Simulation summary

Within PBEsol, Zn2SnPbAs2Sb2 in C2 is found to have an energy of formation of 0.01 eV per atom.